DFT results

HNCO/Cu(111), clean surface (coverage 1.14 × 10¹⁴ cm⁻², molecular state) was studied in rev-vdW-DF2, where its shortest bond from adsorbate C to surface Cu equals 1.99 Å.